{"formula": "Cu2Sb-type manganese aluminum germanide", "sg": "#129", "case": "Co substitutional on Mn, Co doping level: 25%", "xc": "WC", "electronic DOS in a window of about ±0.4 eV centered on the Fermi energy [states/eV per atom]": 0.499, "electron spin polarization in an energy window around EF [%]": -30.43, "M_tot per cell [Bohr magnetons]": 4.27, "maximum local spin moment [Bohr magnetons]": 1.645}
{"formula": "iron nickel boride FeNiB₂", "sg": "#26", "xc": "DFT-PBE", "electronic DOS in a window of about ±0.4 eV centered on the Fermi energy [states/eV per atom]": 0.401}